First-principles data

With PBEsol on HSE06 geometries, we obtain for a potassium dopant on an aluminum site in wurtzite AlN (charge +1, spin 3/2, about C3v symmetry, nucleus: K with 5 N at 2.33 to 2.92 Å, part of the defect, 2.33 Å from the atom with the most spin) (remark: a state with opposed spins is lower; the ground state is unsure) a quadrupole coupling eQVzz/h of ³⁹K of -3.27 MHz and a net spin on the atom (in its Voronoi cell) of 0.135 electrons.